Calculated properties

- β-Si3N4(0001) with 6.0 NH2 and 6.0 NH per nm², etch step (*N)2SiF2 + HF(g) + H2O(g) → (*N)SiF3 + *NH + H2O(g) (HF breaking the Si-N back bond, with H2O as the proton's relay; once the site has reacted with 1 HF; the site also has a dative bond to *NH2), 1.50 nm² cell: r2SCAN+rVV10 change in zero-point energy from the adsorbed state to the transition state 0.03 eV, zero-point contribution to the energy of the transition state above the separated reactants 0.19 eV, ΔZPE of reaction (separated reactants → separated products) 0.15 eV
- α-cristobalite SiO2(101) at a hydroxyl coverage of 4.9 nm⁻² (one OH per silanol Si), reaction O-AlMeCl* + H2O2 → O-AlCl(OMe)* + H2O (oxidant's insertion; following O-H* + AlMe2Cl → O-AlMeCl* + CH4; the grafted Al is bonded to one O and one OH of the surface), 1.63 nm² cell: r2SCAN+rVV10 ΔZPE‡ relative to the adsorbed pre-reaction complex -0.09 eV, zero-point correction to E_TS − E(separated reactants) -0.01 eV, ZPE contribution to the adsorption energy of the intact reactant 0.08 eV, ΔZPE (separated reactants → separated products) 0.03 eV